Hg₂SnI₂ (Cmmm) / r²SCAN+rVV10 / occupation n_5d per Hg atom 10 / DOS-weighted average of E − EF over occupied Hg 5d states -6.62 eV / occupation n_5s per Sn atom 1.9 / DOS-weighted average of E − EF over occupied Sn 5s states -6.49 eV / occupation n_5p per Sn atom 2.1 / occupation n_5p per I atom 5.4